DFT results

compound	symmetry	case	method	remark	result	experimental value
V2SnPt2Te10	Cm	-	rVV10	-	theoretical density 7.385 g/cm³; mean distance to the closest neighbouring atom 2.752 Å; lattice parameter a 24.17 Å; cell parameter along the b axis 4.055 Å; unit-cell parameter c 9.207 Å; conventional-cell β 109.9 °	-
RhPt5Ni4	P4/mmm	-	DFT (r2SCAN)	-	theoretical density 16.24 g/cm³; mean distance to the closest neighbouring atom 2.628 Å; lattice parameter a 2.712 Å; unit-cell parameter c 18.25 Å; mean distance d_avg of the 12 nearest atoms from the Ni site 2.651 Å	-
C7H8Se	P21	-	rVV10	-	theoretical density 1.694 g/cm³; mean distance to the closest neighbouring atom 1.162 Å; lattice parameter a 5.527 Å; cell parameter along the b axis 4.887 Å; unit-cell parameter c 12.53 Å; conventional-cell β 97.61 °	-
FeRu6Zn	P4/mmm	-	DFT (PBEsol)	-	theoretical density 11.63 g/cm³; mean distance to the closest neighbouring atom 2.598 Å; lattice parameter a 3.710 Å; unit-cell parameter c 7.543 Å; mean distance d_avg of the 12 nearest atoms from the Ru site 2.639 Å	-
YScN2	R-3m	-	DFT (r2SCAN)	-	theoretical density 5.149 g/cm³; mean distance to the closest neighbouring atom 2.333 Å	-
W3TiSe8	P-6m2	-	r2SCAN+D3(BJ)	-	theoretical density 8.168 g/cm³; mean distance to the closest neighbouring atom 2.535 Å; lattice parameter a 3.339 Å; unit-cell parameter c 25.93 Å; mean distance d_avg of the 6 nearest atoms from the Ti site 2.528 Å	-
MgCdHfO4	Imma	-	DFT (r2SCAN)	-	theoretical density 7.040 g/cm³; mean distance to the closest neighbouring atom 2.090 Å; lattice parameter a 6.222 Å; cell parameter along the b axis 6.406 Å; unit-cell parameter c 8.977 Å; mean distance d_avg of the 4 nearest atoms from the Cd site 2.186 Å	-
Nb2V3Mo	R-3m	-	DFT (r2SCAN)	-	theoretical density 7.713 g/cm³; mean distance to the closest neighbouring atom 2.681 Å; lattice parameter a 5.123 Å; unit-cell parameter c 12.35 Å; mean distance d_avg of the 6 nearest atoms from the V site 2.553 Å	-
LaZrPd2Ge2	P-3m1	-	DFT (r2SCAN)	-	theoretical density 8.072 g/cm³; mean distance to the closest neighbouring atom 2.716 Å; lattice parameter a 4.385 Å; unit-cell parameter c 7.268 Å; mean distance d_avg of the 7 nearest atoms from the Pd site 2.732 Å	-
NiTeBr	R3m	-	rVV10	-	theoretical density 6.239 g/cm³; mean distance to the closest neighbouring atom 2.588 Å; lattice parameter a 3.670 Å; unit-cell parameter c 18.23 Å; mean distance d_avg of the 6 nearest atoms from the Ni site 2.589 Å	-
C8H28F10N4O2Ti2	P21/c	at 2.5 GPa	DFT (PBEsol)	not the ground state	theoretical density 2.054 g/cm³; mean distance to the closest neighbouring atom 1.230 Å; shortest C–neighbor distance in the first coordination shell 1.096 Å; maximum first-shell bond length around carbon 1.101 Å; volumetric strain -12.68 %	-
Sc2Cu2S5	P42/m	-	DFT (PBEsol)	-	theoretical density 3.912 g/cm³; mean distance to the closest neighbouring atom 2.366 Å; lattice parameter a 7.177 Å; unit-cell parameter c 6.218 Å; mean distance d_avg of the 8 nearest atoms from the Sc site 2.741 Å	-
PuRh3	Pm-3m	-	DFT (PBEsol)	-	theoretical density 15.09 g/cm³; mean distance to the closest neighbouring atom 2.781 Å; lattice parameter a 3.933 Å; mean distance d_avg of the 12 nearest atoms from the Rh site 2.781 Å	a = 4.008 Å (AuCu3 type)
V6AgAu	Pm-3	-	DFT (r2SCAN)	-	theoretical density 8.912 g/cm³; mean distance to the closest neighbouring atom 2.480 Å; lattice parameter a 4.845 Å; mean distance d_avg of the 14 nearest atoms from the V site 2.815 Å	-
AgZnAs	P63mc	-	DFT (PBEsol)	-	theoretical density 6.954 g/cm³; mean distance to the closest neighbouring atom 2.478 Å; lattice parameter a 4.442 Å; unit-cell parameter c 6.935 Å; mean distance d_avg of the 6 nearest atoms from the Ag site 2.621 Å	-
Ir4Pt5	I4/mmm	-	DFT (PBEsol)	-	theoretical density 22.12 g/cm³; mean distance to the closest neighbouring atom 2.720 Å; lattice parameter a 8.232 Å; unit-cell parameter c 3.866 Å; mean distance d_avg of the 12 nearest atoms from the Ir site 2.736 Å	-
SiSn	P63mc	-	DFT (r2SCAN)	-	theoretical density 4.484 g/cm³; mean distance to the closest neighbouring atom 2.600 Å; lattice parameter a 4.237 Å; unit-cell parameter c 6.992 Å; shortest Sn nearest-neighbor distance 2.600 Å	-
SnIBr2	C2/m	-	HSE06+D3	-	theoretical density 3.569 g/cm³; mean distance to the closest neighbouring atom 2.518 Å; lattice parameter a 7.430 Å; cell parameter along the b axis 12.41 Å; unit-cell parameter c 8.715 Å; conventional-cell β 110.1 °	-
Sn2As2Te5	P3m1	P3m1 order with 21% unlike pairs	r2SCAN+rVV10	-	theoretical density 6.356 g/cm³; mean distance to the closest neighbouring atom 2.952 Å; lattice parameter a 4.231 Å; unit-cell parameter c 34.56 Å	-
YScTl2Se4	P1	-	DFT (r2SCAN)	-	theoretical density 6.440 g/cm³; mean distance to the closest neighbouring atom 2.898 Å; lattice parameter a 8.140 Å; cell parameter along the b axis 9.043 Å; unit-cell parameter c 10.76 Å	-
NdAuAl	P-62m	-	DFT (PBEsol)	-	theoretical density 9.549 g/cm³; mean distance to the closest neighbouring atom 2.842 Å; lattice parameter a 7.243 Å; unit-cell parameter c 4.228 Å; average Au-site bond length (first coordination sphere) 2.898 Å	-
ScGaAl2N4	C2/m	-	hybrid DFT (HSE06)	-	theoretical density 5.008 g/cm³; mean distance to the closest neighbouring atom 2.043 Å; lattice parameter a 9.888 Å; cell parameter along the b axis 2.980 Å; unit-cell parameter c 5.133 Å; conventional-cell β 99.87 °	-
Ag3CuSn2	Amm2	-	DFT (PBEsol)	-	theoretical density 9.507 g/cm³; mean distance to the closest neighbouring atom 2.835 Å; lattice parameter a 4.553 Å; cell parameter along the b axis 3.211 Å; unit-cell parameter c 14.92 Å; mean distance d_avg of the 12 nearest atoms from the Sn site 2.964 Å	-
ZrCo6Pt4Si2	P-6m2	-	DFT (PBEsol)	-	theoretical density 12.58 g/cm³; mean distance to the closest neighbouring atom 2.491 Å; lattice parameter a 4.863 Å; unit-cell parameter c 8.257 Å; average Pt-site bond length (first coordination sphere) 2.553 Å	-